{"formula": "triclinic indium aluminum gallium phosphide In2Al3GaP6", "sg": "P1, no. 1", "xc": "DFT-LDA", "hole mass (harmonic mean over directions) [m_e]": 0.257}
{"formula": "tetragonal Hf-Ni compound Hf5Ni3", "sg": "P4/mmm, no. 123", "xc": "HSE06 hybrid DFT", "computed band gap [eV]": 0.00}